Calculated properties

compound; symmetry; theory; remark; result
Cs₄I₃O₁₂; R3̄m; r²SCAN; the magnetic order is undecided; net magnetization 0.16 μ_B/atom
F₅K₂Mn; C2/m; r²SCAN+U; -; E_form -2.98 eV per atom
LiB2H6; P2; GGA-PBE; -; E_form -0.21 eV per atom
NiS₄SeTa₂; Cmcm; r²SCAN+rVV10; -; mean atomic volume 20.1 A^3/atom